r²SCAN predicts that Nb impurity at the (213̄1) twin boundary of hcp Ru (one solute per 0.93 nm² of boundary area) (remark: this method missed its lab check) has a segregation energy from a substitutional site in bulk Ru (negative if bound) (most stable site) of -0.71 eV.